Simulation summary

Formula; Symmetry; System; Method; Remark; Solution energy (Ti-rich, Ir from bulk Ir) [eV]; Solution energy (Si-rich, Ir from bulk Ir) [eV]
TiSi; Pnma; Ir on Si's site, rich limits set by the pure elements or spontaneous vacancies, ignoring other compounds; RPBE on r²SCAN geometries; not checked against measurements; -0.82; 0.66